First-principles data

With B1WC, we obtain for MoClI3 (P63mc) (on the lattice of HfClI3) a total magnetic moment per atom of 0.40 μ_B/atom.
With PBEsol, we obtain for PtV2Ge4 (R-3m) (at the lattice parameters of PtNi2Ge4) a total magnetic moment per atom of 0.50 μ_B/atom.
Calculations on GdAsSO2 (Cm) with HSE06 yield a total magnetic moment per atom of 1.40 μ_B/atom.
With LAK, we obtain for BiCrCl6 (C2) (on the lattice of BiCrBr6) a total magnetic moment per atom of 0.38 μ_B/atom.
Calculations on InCr4NiSe8 (F-43m) with optB88-vdW (remark: doubtful) yield a total magnetic moment per atom of 0.78 μ_B/atom.
Calculations on PuGa (I4/mmm) with v2-sregTM yield a total magnetic moment per atom of 2.71 μ_B/atom.
Calculations on Ca3Fe2O5F2 (I4/mmm) with HSE06 yield a total magnetic moment per atom of 0.83 μ_B/atom.
With HSE06, we obtain for Mn3Fe2Pt (P3m1) (remark: not the ground state) a total magnetic moment per atom of 3.10 μ_B/atom.